[r2SCAN meta-GGA] tetragonal MnNi5Zn4 (P4/mmm, tetragonal): E_form = -0.25 eV per atom